DFT results

A neutral N interstitial in VNi3Se4 (vanadium nickel selenide) (#215) (32-site supercell, all Δμ = 0 relative to the elemental phases) was studied in HSE06 (remark: doubtful: it includes the strain energy of another functional's geometry), where its defect formation energy equals 0.0 eV.
A neutral Hg vacancy (site 1 of 5) in MgHg5SeTe5 (P1) (36-atom cell, from the pure elements) was studied in LDA (remark: doubtful: it includes the strain energy of another functional's geometry), where its defect formation energy equals 1.9 eV.
A neutral H interstitial in Mo3S6Te2W (#6) (24-site supercell, all Δμ = 0 relative to the elemental phases) was studied in r2SCAN+SOC (remark: doubtful: it includes the strain energy of another functional's geometry), where its defect formation energy equals 1.3 eV.
Within SevenNet-0 (machine-learned potential), a neutral Cu vacancy defect (next to 6 Al and 6 Cu) in Pt2Cu3Al2 intermetallic (#160) (28-site supercell, all Δμ = 0 relative to the elemental phases) is found to have a defect formation energy of 0.7 eV.
Within rMS-RPBEl, neutral interstitial Ti in Ti3InS6 (titanium indium sulfide) (#148) (40-site supercell, all Δμ = 0 relative to the elemental phases) (remark: doubtful: it includes the strain energy of another functional's geometry) is found to have a defect formation energy of -0.3 eV.
A neutral Li interstitial in Ba2ZrTiO6 (barium zirconium titanium oxide) (#225) (40-site supercell, all Δμ = 0 relative to the elemental phases) was studied in HSE06 (remark: doubtful: it includes the strain energy of another functional's geometry), where its defect formation energy equals 1.5 eV.
Within HSE06, a neutral Te vacancy in Hg4ZnSeTe4 (I-4) (30-atom cell, from the pure elements) (remark: doubtful: it includes the strain energy of another functional's geometry) is found to have a defect formation energy of 1.6 eV.
Within HSE06, a neutral H interstitial in CdGeIn2O6 (#146) (40-site supercell, all Δμ = 0 relative to the elemental phases) (remark: doubtful: it includes the strain energy of another functional's geometry) is found to have a defect formation energy of 0.9 eV.
Within HSE06, a neutral Cu vacancy defect in YCuMnGe2 (yttrium copper manganese germanide) (#119) (25-site supercell, all Δμ = 0 relative to the elemental phases) (remark: doubtful: it includes the strain energy of another functional's geometry) is found to have a defect formation energy of 1.0 eV.
Neutral antisite Pt on the Ta sublattice in TaMnPt2 intermetallic (#123) (32-site supercell, all Δμ = 0 relative to the elemental phases) was studied in PET-OMat-S (machine-learned potential), where its defect formation energy equals 0.7 eV.
Neutral interstitial Si in Bi5La8Si (#82) (28-site supercell, all Δμ = 0 relative to the elemental phases) was studied in PBEsol, where its defect formation energy equals -0.1 eV.
Within optB88-vdW, a neutral Pd vacancy defect in Y2PdGa intermetallic (#225) (32-site supercell, all Δμ = 0 relative to the elemental phases) (remark: doubtful: it includes the strain energy of another functional's geometry) is found to have a defect formation energy of 2.1 eV.
Within LDA, neutral antisite Al on the In sublattice in Al3As3InP (#156) (32-site supercell, all Δμ = 0 relative to the elemental phases) (remark: doubtful: it includes the strain energy of another functional's geometry) is found to have a defect formation energy of -0.7 eV.
A neutral O vacancy defect (next to 1 Mg, 1 Si and 2 Zn) in MgO8Si2Zn3 (#44) (28-site supercell, all Δμ = 0 relative to the elemental phases) was studied in vdW-DF-cx (remark: doubtful: it includes the strain energy of another functional's geometry), where its defect formation energy equals 5.4 eV.
Within SevenNet-0 (machine-learned potential), a neutral Pd vacancy (site 2 of 3) in Pd2O3 (Cmmm) (30-atom cell, Pd-rich) is found to have a defect formation energy of 1.5 eV.
A neutral Y vacancy defect in YVN2 (yttrium vanadium nitride) (#194) (32-site supercell, all Δμ = 0 relative to the elemental phases) was studied in HSE06 (remark: doubtful: it includes the strain energy of another functional's geometry), where its defect formation energy equals 5.1 eV.
Within r2SCAN, a neutral Ca-on-Al antisite in Ca5Mg4Al (P4/mmm) (40-atom cell, from the pure elements) is found to have a defect formation energy of 0.7 eV.
Within PET-OMat-S (machine-learned potential), a neutral In-on-Sb antisite (site 3 of 6) in InAl2Sb3 (Pm) (48-atom cell, from the pure elements) is found to have a defect formation energy of 1.8 eV.
A neutral Cu vacancy in SrCuGe (P-6m2) (24-atom cell, from the pure elements) was studied in PBEsol (remark: doubtful), where its defect formation energy equals 0.9 eV.
Within optB88-vdW, neutral interstitial Ag in Ba2Pd3AgSb4 (barium palladium silver antimonide) (#115) (30-site supercell, all Δμ = 0 relative to the elemental phases) (remark: doubtful: it includes the strain energy of another functional's geometry) is found to have a defect formation energy of 1.7 eV.
Neutral antisite Cd on the Zn sublattice in Cd3ZnTe4 (cadmium zinc telluride) (#6) (32-site supercell, all Δμ = 0 relative to the elemental phases) was studied in r2SCAN+D3(BJ) (remark: doubtful: it includes the strain energy of another functional's geometry), where its defect formation energy equals -0.1 eV.
A neutral N-on-Ga antisite in SrCuGaN (P4/nmm) (32-atom cell, from the pure elements) was studied in r2SCAN, where its defect formation energy equals 1.8 eV.
Within SevenNet-l3i5 (machine-learned potential), a neutral O interstitial in YCuF6 (R-3) (32-atom cell, from the pure elements) is found to have a defect formation energy of 2.0 eV.
Within PET-OMAD-S (machine-learned potential), neutral antisite P on the Al sublattice (site 2 of 2) in Al2Ga6P5Sb3 (#160) (48-site supercell, all Δμ = 0 relative to the elemental phases) is found to have a defect formation energy of 1.3 eV.